Calculated properties

Compound  Symmetry  System  Functional  Remark  Result
Hf3W2Ti3Si8  Pm  In substituting for Si (site 8 of 8), 1 in 16  HSE06  doubtful: the cells may differ in a second way, such as a distortion that only some of them made, so their differences needn't come from the stated change  density of states N(E) averaged over approximately E_F ± 0.4 eV 0.352 states/eV per atom
AsNiPt5  Pmmm  point defect Ga_{As}, 1 of 4 replaced  HSEsol  -  density of states N(E) averaged over approximately E_F ± 0.4 eV 0.398 states/eV per atom; net magnetic moment of the simulation cell (spin only) 0.000 μ_B; largest local magnetic moment (spin contribution) 1.574 μ_B
GaNV3  Cmcm  point defect Va_{Ga}×, calculated in a cell of 30 atoms  PBEsol  -  density of states N(E) averaged over approximately E_F ± 0.4 eV 0.825 states/eV per atom
Ni2Si2Zr  I4/mmm  -  LDA  -  density of states N(E) averaged over approximately E_F ± 0.4 eV 0.612 states/eV per atom